Computed values

Sc3PdNi2(101) in P4/mmm, 12.0 Å film; DFT-PBEsol; work function φ 3.58 eV
NbCo3 in Pmmn, (001) surface, 9.0 Å film; DFT-PBEsol; work function φ 4.23 eV
Ru4FeGa5 in P4/mmm, (110) surface, 8.4 Å film; hybrid DFT (HSE06) (remark: doubtful); work function φ 4.74 eV
BaIrAs2(001) in Cmcm, 6.8 Å film; HSEsol; work function φ 3.40 eV
Pt4Pd5Zn4, (110) film, about 14 Å thick (on the ordered crystal's own axes), with Ni for the outermost Pt; DFT-PBEsol; work function φ 4.72 eV
YSc2CuAl3Ge2(010) in Amm2, 11.8 Å film; DFT (r2SCAN); work function φ 3.45 eV
Ca3Mg2In3 in Immm, (010) surface, 4.9 Å film; hybrid DFT (HSE06); work function φ 2.59 eV
WCoPt2 in I4/mmm, (100) surface, 7.5 Å film; HSE03; work function φ 5.14 eV
ZrTi3N4(100) in I4/mmm, 6.5 Å film; EV93; work function φ 2.03 eV
BaAu5(10-10) in P6/mmm, 16.0 Å film; r²SCAN+rVV10; work function φ 4.53 eV
ScGe2(100) in Cmcm, 7.7 Å film; DFT (r2SCAN); work function φ 3.19 eV
Ti2TaNi2Al5(100) in P4/mbm, 17.2 Å film; DFT (LDA); work function φ 3.93 eV